Computed values

DFT-LDA predicts that a (110) film of InSb (about 11 Å thick, with As for the outermost Sb) has an ionization potential of 4.82 eV.
r2SCAN+rVV10 predicts that ordered Hf₀.₅Ti₀.₅Se₂ (P3̄m1, trigonal) (remark: doubtful: the average over energy may be far from the value at the Fermi level itself, and can even change the other way) has a density of states within about 0.4 eV of the Fermi level of 0.162 states/eV per atom.
r²SCAN predicts that the (100) surface plane of Pb₃STe₂ (I4/mmm, tetragonal) (film 4.5 angstroms in thickness) (remark: doubtful: it includes the strain energy of another functional's geometry) has a surface energy of 0.17 J/m2.
GGA-PBEsol predicts that Hg substituting for Ag in CsKAgScCl6 (F-43m) (1 in 4) (remark: doubtful: it includes the strain energy of another functional's geometry) has a substitution energy of 0.94 eV.